Computed values

Tl3Er3PaS8 [R-3m] / r2SCAN+rVV10 / cell volume per atom: 27.1 Å3/atom
Bi$_{25}$O$_{38}$ (bismuth oxide) [P1] / DFT (r2SCAN) / total spin magnetization with SOC: 1.00 μB per formula unit
Bi2GaO5 [C2/c] / hybrid DFT (HSE06) / theoretical E$_{gap}$ with SO coupling: 0.00 eV
ZnCo$_{2}$Se$_{4}$ (zinc cobalt selenide) [Fd$\bar{3}$m] / DFT (r2SCAN) / average QTAIM atomic volume of Zn: 15.0 Å³ / average QTAIM atomic volume of Co: 10.4 Å³ / average QTAIM atomic volume of Se: 23.4 Å³
C$_{36}$H$_{34}$O$_{2}$ [P$\bar{1}$] / DFT (r2SCAN) / r2SCAN-calculated gap in the absence of spin-orbit effects: 1.87 eV
Y$_{2}$Pt$_{4}$CuAs$_{3}$ (yttrium platinum copper arsenide) [P$\bar{4}$m2] / DFT (r2SCAN) / color coordinate L*: 73 / redness (a*): 1 / b* value: 2 / CIELAB chroma C*: 2
CuMnInSe3 [Cm] / r2SCAN+rVV10 / magnitude of C$_{Q}$(Mn): 9.62 MHz / highest ν$_{NQR}$(Mn): 2.63 MHz / V$_{zz}$ at the In nucleus: -4.69 ×10²¹ V/m² / asymmetry parameter η of the In EFG tensor: 0.71 / magnitude of C$_{Q}$(In): 87.5 MHz / highest ν$_{NQR}$(In): 14.0 MHz
intermetallic BaMg$_{4}$Ag [Pmma] / DFT (r2SCAN) / imaginary part of the dielectric constant due to interband transitions at 3 eV: 6.1 / imaginary part of the dielectric constant due to interband transitions at 5 eV: 1.6